r2SCAN gives monoclinic Sr2KSi3ON5 (P2_1/c) a net spin moment of 0.0 μB per atom.
HSE06 predicts that hexagonal ordered W0.25Mo0.75Te2 (P6_3/mmc) has a calculated smallest valence-to-conduction band separation at the same k-point of 1.28 eV and a calculated Eg (with SOC) of 1.12 eV.
r2SCAN gives a trigonal WPdMgO6(0001) slab (P312) an ionisation energy of 8.1 eV.
r2SCAN+rVV10 gives hexagonal HfErHoB6 (P6mm) (remark: 4f moments left out) a net spin moment of 0.0 μB per atom.